Simulation summary

1. GeAsSe [Pnna], iron in an interstitial position: the study of a defect (r2SCAN+rVV10, against HSE06's band edges) ΔEf of the defect at midgap under optimal growth conditions for its formation 1.72 eV, interstitial E_f at EF = Eg/2 (elemental chemical potential) 1.45 eV
2. La3BiO6 [R-3], chlorine in an interstitial position: the study of a defect (r2SCAN, against HSE06's band edges) ΔEf of the defect at midgap under optimal growth conditions for its formation 0.83 eV, interstitial E_f at EF = Eg/2 (elemental chemical potential) -1.05 eV
3. Ca2GeO4 [Pnma], interstitial Cd: the study of a defect (r2SCAN, against HSE06's band edges) ΔEf of the defect at midgap under optimal growth conditions for its formation 1.94 eV, interstitial E_f at EF = Eg/2 (elemental chemical potential) 1.94 eV
4. ordered Mg0.2Cd0.8Se [I-4], nitrogen in an interstitial position: the study of a defect (r2SCAN+rVV10, against HSE06's band edges) ΔEf of the defect at midgap under optimal growth conditions for its formation 4.25 eV, interstitial E_f at EF = Eg/2 (elemental chemical potential) 3.22 eV
5. Lu2Zr2O7 [C2/m], hydrogen in an interstitial position: the study of a defect (r2SCAN, against HSE06's band edges) ΔEf of the defect at midgap under optimal growth conditions for its formation 0.61 eV
6. Cu2MgSiSe4 [Pmn21], hydrogen in an interstitial position: the study of a defect (r2SCAN+rVV10, against HSE06's band edges) ΔEf of the defect at midgap under optimal growth conditions for its formation 1.62 eV
7. Bi2MoO6 [Aea2], sulfur in an interstitial position: the study of a defect (r2SCAN, against HSE06's band edges) ΔEf of the defect at midgap under optimal growth conditions for its formation 0.61 eV, interstitial E_f at EF = Eg/2 (elemental chemical potential) 0.38 eV
8. SiSeS [P21/c], sodium in an interstitial position: the study of a defect (r2SCAN+rVV10, against HSE06's band edges, with one trapped carrier's self-interaction removed) ΔEf of the defect at midgap under optimal growth conditions for its formation 0.64 eV, interstitial E_f at EF = Eg/2 (elemental chemical potential) -1.32 eV
9. Ag2CdSiTeSe3 [Cm], gallium in an interstitial position: the study of a defect (r2SCAN+rVV10, against HSE06's band edges) ΔEf of the defect at midgap under optimal growth conditions for its formation 1.95 eV, interstitial E_f at EF = Eg/2 (elemental chemical potential) 1.19 eV
10. MgBe2S3 [Cc], As on S's site: the study of a defect (r2SCAN, against HSE06's band edges) ΔEf of the defect at midgap under optimal growth conditions for its formation 1.23 eV
11. y-Y2Si2O7, copper in an interstitial position: the study of a defect (r2SCAN, against HSE06's band edges) ΔEf of the defect at midgap under optimal growth conditions for its formation 1.75 eV, interstitial E_f at EF = Eg/2 (elemental chemical potential) 1.75 eV
12. AgMg2AlTe4 [I-42m], Ni on Al's site: the study of a defect (r2SCAN+rVV10, against HSE06's band edges) ΔEf of the defect at midgap under optimal growth conditions for its formation 1.06 eV
13. Zn2SiO4 [I-42d], interstitial Ag: the study of a defect (r2SCAN, against HSE06's band edges) ΔEf of the defect at midgap under optimal growth conditions for its formation 2.86 eV, interstitial E_f at EF = Eg/2 (elemental chemical potential) 2.86 eV
14. ordered Ga0.5Al0.5Sb [R3m], zinc substitutional on aluminum: the study of a defect (r2SCAN, against HSE06's band edges) ΔEf of the defect at midgap under optimal growth conditions for its formation -0.06 eV, ΔHf of the defect at EF = E_VBM + Eg/2 on its energetically preferred site, in its most favorable growth limit -0.06 eV
15. Sc2Se3 [Fddd], sodium substitutional on scandium: the study of a defect (r2SCAN, against HSE06's band edges) ΔEf of the defect at midgap under optimal growth conditions for its formation 0.76 eV, ΔHf of the defect at EF = E_VBM + Eg/2 on its energetically preferred site, in its most favorable growth limit 0.76 eV
16. Cu2ZnGeTe4 [I-4], oxygen in an interstitial position: the study of a defect (r2SCAN, against HSE06's band edges) ΔEf of the defect at midgap under optimal growth conditions for its formation 1.93 eV, interstitial E_f at EF = Eg/2 (elemental chemical potential) -0.75 eV
17. Na3LiHf2S6 [C2/m], Sb on Hf's site: the study of a defect (r2SCAN, against HSE06's band edges, with one trapped carrier's self-interaction removed) ΔEf of the defect at midgap under optimal growth conditions for its formation 0.26 eV
18. Bi7Ta3O18 [P1], beryllium in an interstitial position: the study of a defect (r2SCAN, against HSE06's band edges) ΔEf of the defect at midgap under optimal growth conditions for its formation 1.11 eV, interstitial E_f at EF = Eg/2 (elemental chemical potential) -2.69 eV
19. Pb2Ti3O8 [C2/m], chromium substitutional on titanium: the study of a defect (r2SCAN+rVV10, against HSE06's band edges) ΔEf of the defect at midgap under optimal growth conditions for its formation -0.30 eV, ΔHf of the defect at EF = E_VBM + Eg/2 on its energetically preferred site, in its most favorable growth limit -0.30 eV
20. Ti2Sn3O10 [Cmm2], zinc substitutional on tin: the study of a defect (r2SCAN, against HSE06's band edges, with one trapped carrier's self-interaction removed) ΔEf of the defect at midgap under optimal growth conditions for its formation 1.19 eV
21. Cu2MoO4 [Fddd], tantalum substitutional on molybdenum: the study of a defect (r2SCAN, against HSE06's band edges) ΔEf of the defect at midgap under optimal growth conditions for its formation 1.16 eV
22. ordered InSb0.75As0.25 [P-43m], silver substitutional on indium: the study of a defect (r2SCAN+rVV10, against HSE06's band edges) ΔEf of the defect at midgap under optimal growth conditions for its formation 1.55 eV
23. AgZn3GaS5 [P1], iron substitutional on gallium: the study of a defect (r2SCAN, against HSE06's band edges) ΔEf of the defect at midgap under optimal growth conditions for its formation 0.37 eV
24. Cu2CdGeTe3Se [Cm], Ni on Cu's site: the study of a defect (r2SCAN+rVV10, against HSE06's band edges) ΔEf of the defect at midgap under optimal growth conditions for its formation 0.80 eV
25. CuGe12Si16P3 [P1], zinc in an interstitial position: the study of a defect (r2SCAN, against HSE06's band edges) ΔEf of the defect at midgap under optimal growth conditions for its formation 1.44 eV, interstitial E_f at EF = Eg/2 (elemental chemical potential) 0.86 eV
26. orthorhombic Bi2Se3 [Pnma], lead substitutional on bismuth: the study of a defect (r2SCAN+rVV10, against HSE06's band edges) ΔEf of the defect at midgap under optimal growth conditions for its formation 0.35 eV, ΔHf of the defect at EF = E_VBM + Eg/2 on its energetically preferred site, in its most favorable growth limit 0.35 eV
27. PtS2 [P-3m1], interstitial Fe: the study of a defect (r2SCAN+rVV10, against HSE06's band edges) ΔEf of the defect at midgap under optimal growth conditions for its formation 1.63 eV, interstitial E_f at EF = Eg/2 (elemental chemical potential) 0.51 eV
28. Ag2CdSiTeS3 [Cm], copper substitutional on silver: the study of a defect (r2SCAN, against HSE06's band edges) ΔEf of the defect at midgap under optimal growth conditions for its formation 0.12 eV
29. Ag3Cu3P2S8 [P1], molybdenum substitutional on silver: the study of a defect (r2SCAN, against HSE06's band edges) ΔEf of the defect at midgap under optimal growth conditions for its formation 3.90 eV
30. 4H-SiC, aluminum substitutional on silicon: the study of a defect (r2SCAN, against HSE06's band edges, with one trapped carrier's self-interaction removed) ΔEf of the defect at midgap under optimal growth conditions for its formation 0.56 eV, ΔHf of the defect at EF = E_VBM + Eg/2 on its energetically preferred site, in its most favorable growth limit 0.56 eV
31. rhombohedral perovskite LaAlO3, calcium in an interstitial position: the study of a defect (r2SCAN, against HSE06's band edges, with one trapped carrier's self-interaction removed) ΔEf of the defect at midgap under optimal growth conditions for its formation 6.27 eV, interstitial E_f at EF = Eg/2 (elemental chemical potential) 5.46 eV
32. Sr4Bi2O [I4mm], tin substitutional on bismuth: the study of a defect (r2SCAN+rVV10, against HSE06's band edges, with one trapped carrier's self-interaction removed) ΔEf of the defect at midgap under optimal growth conditions for its formation 0.34 eV